{"compound": "Hf2TiSe6", "space_group": "C2/m, No. 12", "system": "neutral point defect Ti_Hf, 27 atoms per supercell, pure elements as reference", "method": "SevenNet-0 (machine-learned potential)", "remark": "doubtful: it includes the strain energy of another functional's geometry", "ΔE_f [eV]": 0.63}
{"compound": "Hf2ZrSnO8", "space_group": "P1, No. 1", "method": "DFT-PBE", "remark": "doubtful", "hole effective mass (harmonic mean over directions) [m_e]": 2.690}